Calculations on a free-standing (011) film of 8 cation layers cut from polar orthorhombic (Pca21) HfO2 (polar axis c, with 1 × (Cl⁻ added on the positive face and H⁺ added on the negative face) per 37 Å² cell) with HSE06 on r²SCAN+rVV10 geometries (remark: not checked against measurements; rough, as the bare film leaves this phase) yield an energy of reaction of the pristine film with HCl, per charge pair formed on its faces (negative if exothermic) of -1.260 eV.